PBE gives Sn3Ge2SiN8 [Pm] ([100] axis strained uniaxially by -0.75%) (remark: doubtful) a hole mass (harmonic mean over directions) of 1.673 m_e.
PBEsol predicts that MgGeAs2 (magnesium germanium diarsenide) [Pna2_1] has a hole mass (harmonic mean over directions) of 0.174 m_e.
PBEsol predicts that CaS [Fm-3m] (on the lattice of CaSe) has a hole mass (harmonic mean over directions) of 0.527 m_e.
LDA gives ScGaN2 [P3m1] (biaxial ε_∥ = +3%, (11-20) plane) (remark: doubtful) a hole mass (harmonic mean over directions) of 0.922 m_e.
PBE+D3 gives orthorhombic ZnSiN2 [Pna21] (-2% uniaxial strain along [001]) a hole mass (harmonic mean over directions) of 1.082 m_e, an energy relative to the unstrained cell of 4.628 meV/atom and a uniaxial stress, positive in tension of -7.263 GPa.
PBEsol gives Y2Ga2AlN5 [I-4m2] a hole mass (harmonic mean over directions) of 2.685 m_e.
rVV10 gives WMo3O12 [Pm] ([100] axis strained uniaxially by +1.5%) a hole mass (harmonic mean over directions) of 1.823 m_e, an energy relative to the unstrained cell of 1.300 meV/atom and a uniaxial stress, positive in tension of 2.045 GPa.
r2SCAN+rVV10 predicts that GaBN2 [P-6m2] (remark: doubtful) has a hole mass (harmonic mean over directions) of 0.508 m_e.
LAK predicts that a sheet of AgInI2 (-0.8% uniaxial strain along a shortest lattice vector) (remark: doubtful) has a hole mass (harmonic mean over directions) of 0.862 m_e.
revPBE+D3(BJ) predicts that CsH2PO4 [P21/m] (+0.75% biaxial strain in the (001) plane) (remark: doubtful) has a hole mass (harmonic mean over directions) of 5.958 m_e.
PBE gives NaLiH2 [P4/mmm] (+1% biaxial strain in the (001) plane) a hole mass (harmonic mean over directions) of 0.706 m_e, an energy relative to the unstrained cell of 0.444 meV/atom and a mean in-plane stress, positive in tension of 0.606 GPa.
PBE predicts that Al8P5As3 [Pm] has a hole mass (harmonic mean over directions) of 0.354 m_e.
PBEsol gives NaH2AlCO5 [Imma] ([001] axis strained uniaxially by -1%) (remark: doubtful) a hole mass (harmonic mean over directions) of 3.889 m_e.
PBE+D3 gives Bi2Sb2Se3Te3 [R3m] ([1-100] axis strained uniaxially by +1%) (remark: doubtful: the gap is so narrow that the bands may be inverted) a hole mass (harmonic mean over directions) of 0.138 m_e.
PBE gives SnGeSi4N8 [Pm] (biaxial ε_∥ = -2%, (001) plane) (remark: doubtful) a hole mass (harmonic mean over directions) of 1.832 m_e and an energy relative to the unstrained cell of 10.21 meV/atom.
PBEsol gives a sheet of In4TeSeS2 a hole mass (harmonic mean over directions) of 0.230 m_e.